SevenNet-l3i5+D3(BJ) (machine-learned potential) gives InSbF₆ (C2/m) (remark: without LO-TO splitting) a maximum zone-center phonon frequency (no LO-TO splitting) of 514 cm^-1.